{"compound": "GaNiS2BrCl", "system": "ultrathin sheet", "method": "PET-OMat-S (machine-learned potential)", "energy of mixing from NiGaS2Br2 and NiGaS2Cl2 as such sheets [meV/atom]": -1.627}